Formula	Symmetry	System	Method	Calculated maximum gap around the Fermi energy [eV]	Calculated E_LUMO − E_HOMO [eV]
BeCu2Cl4	#121	-	PBEsol+D3(BJ)	2.057	2.057
Hf2SnGeO8	Cmm2	Ti substituting for Sn, 1 in 4	DD-r2SCANH	5.043	5.043